DFT results

## Sr3Al2Hf3O12 (space group R3)
HSE06 results
calculated width of the largest electronic gap close to EF: 5.815 eV
calculated energy gap between occupied and unoccupied states: 5.815 eV

## GeIO6Rb (space group P312), (11-20) surface, thickness t = 5.1 Å
LDA results
ionization potential: 5.9 eV

## TaVW4 (space group P4/mmm), (110) surface, 6.7 Å film
r2SCAN+SOC results
remark: doubtful: it includes the strain energy of another functional's geometry
surface energy per unit area: 3.4 J m⁻²

## CaHOAt (space group C2/m), (010) surface, 6.2 Å film
r2SCAN results
EA: 1.9 eV

## Na2O6SiTe (space group R3), substitutional fluorine impurity at the oxygen site (F_O) (4-fold site), site fraction 1/24
PBEsol results
total spin moment per cell: 1 μB
maximum site-projected spin moment: 0.170 μB

## beta-K2SO4-type Ba2O4Si, substitutional lutetium impurity at the barium site (Lu_Ba) (7-fold site), site fraction 1/8
PBEsol results
calculated width of the largest electronic gap close to EF: 4.420 eV
calculated energy gap between occupied and unoccupied states: 0.000 eV

## Cd3MgSeTe3 (space group P3m1)
PBEsol results
formation energy: -0.5 eV per atom

## Co4HfIn4Ni4Zr3 (space group P-43m)
BEEF-vdW results
remark: doubtful
volume: 16 Å³ per atom

## Pd2SbTe3 (space group P-3), substitutional tin impurity at the antimony site (Sn_Sb), site fraction 1/6
r2SCAN results
substitution energy: -0.2 eV

## B4Y (space group P4/mbm), (1 0 1) surface, thickness t = 6.9 Å
PBEsol results
electron work function: 4.2 eV
experiment: B4Y (phase not stated): work function 3.45 eV (1890 K, effective work function, approximate, thermionic emission)

## F6InScSn (space group P3), 2D slab, 2 monolayers
HSE06 results
remark: doubtful
EA: 4.8 eV

## UWO4F4, sheet
HSE06 results
ionization potential: 9.2 eV

## Cu4O3 (space group I41/amd), Cr substituting for Cu (2-fold site), 1 in 16
PBEsol results
remark: doubtful: it relaxed to a cell whose proportions differ from the given one's by over 8%
substitution energy: 0.0 eV

## Sc2Pt4AlSi (space group Amm2), Zn substituting for Pt (next to 2 Al, 4 Pt, 4 Sc and 1 Si), 1 in 24
MACE-MPA-0 (machine-learned potential) results
substitution energy: 1.4 eV

## GaAl3N3As (space group P3m1), (11-20) surface, 6.5 Å film
PBEsol results
surface energy per unit area: 0.8 J m⁻²

## C2HfN2Ti3 (space group R3m)
PBEsol results
formation energy: -1.4 eV per atom

## CNb2P (space group P63/mmc), (11-20) surface, thickness t = 4.9 Å
MACE-MPA-0 (machine-learned potential) results
surface energy per unit area: 2.2 J m⁻²

## ordered Zr0.5Ti0.5O2 (space group P2/c), (0 1 0) surface, thickness t = 5.1 Å
SevenNet-0 (machine-learned potential) results
surface energy per unit area: 0.4 J m⁻²

## CSi (space group R3m), 2D slab, 3 monolayers
HISS results
calculated direct band gap: 3.077 eV
hole effective mass (harmonic mean over directions): 1.036 m0
experiment: bulk CSi (cubic, F-43m): smallest direct gap 6.0 eV (300 K)

## Ti6MnP2 (space group P31m), Hf substituting for Ti (12-fold site), 1 in 18
r2SCAN-L results
remark: doubtful: it includes the strain energy of another functional's geometry
substitution energy: 0.3 eV

## TaTe8Zr3 (space group R-3m), 2D slab, 1L
LDA results
remark: doubtful
average DOS within approximately ±0.2 eV of the Fermi level: 0.381 states/eV per atom

## MoTa2W2 (space group R-3m), (0001) surface, thickness t = 13.7 Å
EAM (force field) results
surface energy per unit area: 3.0 J m⁻²

## La4PdNi (space group P4/mcc), (101) surface, 4.7 Å film
PBEsol results
electron work function: 2.8 eV

## tetragonal HfO2
PBE0@PBE results
calculated Eg: 7.3 eV
experiment: HfO2 (monoclinic, P21/c): band gap 6.0 eV (approximate)

## As2CoLaNi (space group I-4m2), (1 0 0) surface, thickness t = 8.1 Å
HSE06 results
remark: doubtful
electron work function: 4.1 eV

## AuGaMg6 (space group I4/mmm)
PBEsol results
min. optical phonon freq. at Γ (imag. as negative): 11.51 cm⁻¹

## AsSn, substitutional aluminum impurity at the arsenic site (Al_As) in a sheet, site fraction 1/18
HSE06 results
unit-cell parameter a: 4.075 angstrom
out-of-plane distance between the outermost atoms: 5.305 angstrom
avg. dopant–NN distance (3 neighbors): 2.585 angstrom
ΔA_atom/A_atom: 1.692 %

## Pb5S6Sn (space group P2/m), (1 1 0) surface, thickness t = 7.2 Å
r2SCAN results
EA: 4.0 eV

## MgP4Si2Zn (space group I-4), substitutional beryllium impurity at the magnesium site (Be_Mg), site fraction 1/5
GW (G0W0@HSE06) results
calculated width of the largest electronic gap close to EF: 2.191 eV
calculated energy gap between occupied and unoccupied states: 2.191 eV

## C4HfTa4V (space group R-3m), neutral vanadium vacancy (Vac_V), cell size N_atoms = 40
r2SCAN+D3(BJ)-ATM+SOC results
average DOS within approximately ±0.4 eV of the Fermi level: 0.294 states/eV per atom

## Ba3Bi4O12 (space group Im-3), neutral oxygen self-interstitial (O_i), 38-atom cell, chemical potentials of the pure elements
r2SCAN results
remark: doubtful: it includes the strain energy of another functional's geometry
ΔEf: 1.5 eV

## ordered Cd0.5Zn0.5Te (space group R3m), neutral tellurium-on-cadmium antisite defect (Te_Cd) (site 4 of 4), cell size N_atoms = 48
HSE06 results
calculated width of the largest electronic gap close to EF: 1.462 eV
calculated energy gap between occupied and unoccupied states: 1.462 eV